Cu1 Ni2 Sn3 Zr3 in P3m1, #156 / r²SCAN / ρ: 7.74 g/cm3 / signed distance to the hull of all other phases (positive above): 26 meV/atom / E_coh per atom: 5.07 eV/atom / Fermi-level density of states: 0.32 per eV per atom
Be2 H1 P1 in I-42d, #122 / r²SCAN / ρ: 2.01 g/cm3 / signed distance to the hull of all other phases (positive above): 322 meV/atom / E_coh per atom: 3.25 eV/atom / Fermi-level density of states: 0.04 per eV per atom
N4 Nb3 Zr1 in P-6m2, #187 / r²SCAN / ρ: 7.90 g/cm3 / signed distance to the hull of all other phases (positive above): 137 meV/atom / E_coh per atom: 6.86 eV/atom / Fermi-level density of states: 0.42 per eV per atom
Pb1 S5 Sn2 in Pnma, #62 / r²SCAN+rVV10 / ρ: 5.08 g/cm3 / signed distance to the hull of all other phases (positive above): 43 meV/atom / E_coh per atom: 3.70 eV/atom
B24 K1 N30 Rb1 in P1, #1 / r²SCAN+rVV10 / ρ: 2.19 g/cm3 / signed distance to the hull of all other phases (positive above): 28 meV/atom / E_coh per atom: 6.52 eV/atom
F7 N1 O1 S1 in P1, #1 / rev-vdW-DF2 / ρ: 2.19 g/cm3 / signed distance to the hull of all other phases (positive above): 15 meV/atom
gadolinium pyrosilicate in Fd-3m, #227 / r²SCAN / ρ: 7.00 g/cm3 / signed distance to the hull of all other phases (positive above): 199 meV/atom / E_coh per atom: 6.63 eV/atom; vs expt.: Gd2Si2O7 (Pna21): density 5.33 g/cm³ (directly measured density)
Cs2 Cu2 Ge1 Te4 in Ibam, #72 / r²SCAN / ρ: 5.34 g/cm3 / signed distance to the hull of all other phases (positive above): 25 meV/atom / E_coh per atom: 3.02 eV/atom
B6 Hf1 Mg2 in P6/mmm, #191 / r²SCAN / ρ: 5.55 g/cm3 / signed distance to the hull of all other phases (positive above): 10 meV/atom / E_coh per atom: 5.69 eV/atom / Fermi-level density of states: 0.15 per eV per atom
Be2 N2 Zn1 in Cmc21, #36 / r²SCAN / ρ: 3.12 g/cm3 / signed distance to the hull of all other phases (positive above): 121 meV/atom / E_coh per atom: 4.43 eV/atom
Ga1 Sn9 in I-4, #82 / r²SCAN / ρ: 5.55 g/cm3 / signed distance to the hull of all other phases (positive above): 17 meV/atom / E_coh per atom: 3.16 eV/atom / Fermi-level density of states: 0.27 per eV per atom
Pb2 Pd3 Sb1 in P63/mmc, #194 / r²SCAN / ρ: 10.95 g/cm3 / signed distance to the hull of all other phases (positive above): 18 meV/atom / Fermi-level density of states: 0.44 per eV per atom
In4 S4 Se1 in I4/m, #87 / PBEsol / ρ: 5.46 g/cm3 / signed distance to the hull of all other phases (positive above): 49 meV/atom / Fermi-level density of states: 0.21 per eV per atom
Ga3 K1 P4 Zn1 in P3m1, #156 / PBEsol / ρ: 3.82 g/cm3 / signed distance to the hull of all other phases (positive above): 35 meV/atom
HgZnBe2Te4 in Pmm2 / r²SCAN+rVV10 / ρ: 6.17 g/cm3 / signed distance to the hull of all other phases (positive above): 40 meV/atom / E_coh per atom: 2.87 eV/atom
Sc6Ir12Ga2Al3Sn in P4/mmm / r²SCAN / ρ: 13.24 g/cm3 / signed distance to the hull of all other phases (positive above): 21 meV/atom / E_coh per atom: 6.34 eV/atom / Fermi-level density of states: 0.31 per eV per atom
AgI in F-43m / r²SCAN / ρ: 5.48 g/cm3 / signed distance to the hull of all other phases (positive above): -81 meV/atom / E_coh per atom: 2.37 eV/atom; vs expt.: density 5.67 g/cm³ (sphalerite); AgI (phase not stated): cohesive energy 109 kcal/mol
O9 Se2 Ta2 in C2/m, #12 / r²SCAN+D4 / ρ: 5.37 g/cm3 / signed distance to the hull of all other phases (positive above): 17 meV/atom
Ga3 Nb2 Zn3 in Fmmm, #69 / r²SCAN / ρ: 8.13 g/cm3 / signed distance to the hull of all other phases (positive above): 34 meV/atom / E_coh per atom: 3.51 eV/atom / Fermi-level density of states: 0.29 per eV per atom
Ba1 Ge1 Si1 in Pnma, #62 / r²SCAN / ρ: 4.37 g/cm3 / signed distance to the hull of all other phases (positive above): 12 meV/atom / E_coh per atom: 4.06 eV/atom
Hg4Ga2Te6IBr in Cm / r²SCAN+rVV10 / ρ: 6.75 g/cm3 / signed distance to the hull of all other phases (positive above): 23 meV/atom / E_coh per atom: 2.25 eV/atom
Ag9 C3 Ti4 in R-3m, #166 / r²SCAN / ρ: 8.30 g/cm3 / signed distance to the hull of all other phases (positive above): 34 meV/atom / E_coh per atom: 4.59 eV/atom / Fermi-level density of states: 0.31 per eV per atom
BaLaThCu3Sb4 in R3m / r²SCAN+rVV10 / ρ: 7.28 g/cm3 / signed distance to the hull of all other phases (positive above): 83 meV/atom / E_coh per atom: 4.41 eV/atom / Fermi-level density of states: 0.15 per eV per atom
H3 Li2 Pd1 in C2/m, #12 / r²SCAN / ρ: 3.99 g/cm3 / signed distance to the hull of all other phases (positive above): 18 meV/atom / E_coh per atom: 2.78 eV/atom / Fermi-level density of states: 0.06 per eV per atom